## VCoSi in F-43m
PBEsol results
mean electron mass: 0.34 m_e

## sphalerite (ZnS), under an applied pressure of 4.5 GPa
PBEsol results
mean electron mass: 0.18 m_e
experiment: ZnS (zincblende, F-43m) at ambient pressure: electron mass 0.3 m_e (298 K)

## B2AsSb in R3m, -1.5% [0001] uniaxial strain
PBEsol results
mean electron mass: 0.30 m_e

## c-BN
RPBE results
mean electron mass: 0.39 m_e

## LiNCO in R3m
GLLB-SC results
mean electron mass: 0.70 m_e

## La2O2Te in I4/mmm, (001) in-plane biaxial strain of +1.5%
PBE results
remark: doubtful
mean electron mass: 0.51 m_e

## ordered Ge0.25Si0.75 in P3m1, -1.5% [0001] uniaxial strain
SCAN results
mean electron mass: 0.28 m_e

## antifluorite K2Te, +1% [001] uniaxial strain
r²SCAN results
mean electron mass: 0.32 m_e

## BaPbW2O8 in I-4
PBEsol results
mean electron mass: 1.14 m_e

## wurtzite ZnO in P63mc, at 5 GPa
PBE results
mean electron mass: 0.16 m_e
experiment: ZnO (P63mc) at ambient pressure: electron mass 0.28 m_e (density-of-states)

## rutile GeO2, under an applied pressure of 1.5 GPa
PBEsol results
mean electron mass: 0.24 m_e

## TiOS in P213
mBJ results
mean electron mass: 1.42 m_e

## 1T-SnS2, (0001) in-plane biaxial strain of -2%
PBE+D3 results
mean electron mass: 0.37 m_e

## LiYS2 in R-3m
r²SCAN+rVV10 results
mean electron mass: 0.46 m_e

## GaP, under an applied pressure of 0.5 GPa
MS2 results
mean electron mass: 0.33 m_e
experiment: GaP (zincblende, F-43m) at ambient pressure: electron mass 0.35 m_e

## B1 CaSe, +2.25% [001] uniaxial strain
PBEsol results
remark: doubtful
mean electron mass: 0.38 m_e

## Zn2STe in P-4m2, +2.4% biaxial strain in the (001) plane
LDA results
mean electron mass: 0.12 m_e

## ordered Mg0.5Zn0.5Te in P-4m2, (001) in-plane biaxial strain of -0.5%
WC results
mean electron mass: 0.13 m_e

## NaNCO in R3m, +1.5% biaxial strain in (0001), no Poisson relaxation
r²SCAN results
mean electron mass: 0.64 m_e

## PbHCl in P4/nmm
LDA results
mean electron mass: 0.23 m_e

## B2NP in I-42d, (110) in-plane biaxial strain of +0.5%
vdW-DF-C09 results
mean electron mass: 0.34 m_e

## B2PSb in R3m, +1.5% [0001] uniaxial strain
PBE+D3(BJ) results
mean electron mass: 0.30 m_e

## GaBNP in P3m1, (0001) in-plane biaxial strain of +1.2%
AM05 results
mean electron mass: 0.24 m_e

## LiMgAs in F-43m, at 5 GPa
LDA+SOC results
mean electron mass: 0.29 m_e

## TiSiC2 in P-4m2
PBEsol results
mean electron mass: 0.50 m_e

## B1 SrSe
PBE results
mean electron mass: 0.36 m_e

## InP, +3% [001] uniaxial strain
PBE results
mean electron mass: 0.03 m_e
experiment: unstrained InP (F-43m): electron mass 0.077 m_e (at Γ)

## rock-salt NaCl in Fm-3m
PBE+SOC results
mean electron mass: 0.40 m_e

## BeZnS2 in P3m1
PBEsol+D3(BJ) results
mean electron mass: 0.48 m_e

## rock salt NaBr, -1.5% biaxial strain in (110), no Poisson relaxation
WC results
mean electron mass: 0.31 m_e

## rock-salt MgSe in Fm-3m
r²SCAN results
mean electron mass: 0.30 m_e

## BaMg2As2 in P-3m1, using the BaMg2Sb2 cell parameters
PBE+D3(BJ) results
mean electron mass: 0.09 m_e